Calculated properties

Compound  Symmetry  Case  Functional  Volume [Å3/atom]
cobalt nickel silicide (Co$_3$NiSi$_8$)  Pm$\bar{3}$m  biaxially strained by +3% in the (110) plane  r²SCAN  13.0